We ran HSE06 on ordered In₀.₅Al₀.₅Se (Cc) (remark: doubtful: it includes the strain energy of another functional's geometry) and found that its energy of formation is -0.73 eV per atom.